DFT results

1. BaHgS2 in Pmc2_1, no. 26: DFT (r2SCAN) lattice thermal conductivity along a at 300 K by the Boltzmann equation in r2SCAN 1.26 W/(m K), lattice thermal conductivity along b at 300 K by the Boltzmann equation in r2SCAN 0.72 W/(m K), lattice thermal conductivity along c at 300 K by the Boltzmann equation in r2SCAN 0.90 W/(m K), free path beyond which half of the heat is carried at 300 K by the Boltzmann equation in r2SCAN 10.7 nm, mean lattice thermal conductivity with one isotope of each element at 300 K by the Boltzmann equation in r2SCAN 0.97 W/(m K), share of the heat-carrying phonons' scattering that is by four-phonon collisions at 300 K by the Boltzmann equation in r2SCAN 12.9 %